We ran RPBE on vacancy-trapped boron in cubic Ni (Fm-3m, cubic) (ferromagnetic, B with 8 Ni neighbors) and found that its shortest B-Ni interatomic distance is 2.13 Å and its off-centre distance of boron from the closest ideal nickel site (vacated) is 0.54 Å.